Computed values

C on O's site in HfO2 in Pca21 (on the O site with 4 Hf neighbours at a mean 2.18 Å, net spin 0 μB at charge +6 and 1 μB at charge +5, in a metastable form at charge +6) was studied in HISS (remark: it has rearranged away from the named sites; one charge is never the lowest (negative U); an unsure charge correction; a lower structure may be missing; such values missed their lab check), where its reorganization energy in charge state +6, from the optimized geometry of charge state +5 equals 2.39 eV, its S (q = +6, from the q = +5 geometry) equals 54, its effective vibrational energy ħΩ of the charge +6 state along the +6/+5 configuration coordinate equals 41 meV, its reorganization energy in charge state +5, from the optimized geometry of charge state +6 equals 2.20 eV, its S (q = +5, from the q = +6 geometry) equals 42 and its effective vibrational energy ħΩ of the charge +5 state along the +6/+5 configuration coordinate equals 49 meV.